PBEsol gives cubic Sr2AlAsO6 (space group Fm-3m, #225) an incompressibility of 179 GPa.
PBEsol predicts that tetragonal LuCoIrGe2 (space group I-4m2, #119) has an incompressibility of 160 GPa.
MACE-MPA-0 (machine-learned potential) gives cubic Cr3Si (space group Fm-3m, #225) an incompressibility of 211 GPa.
PBEsol predicts that HfTaGe4 (space group C2/m) has an incompressibility of 136 GPa.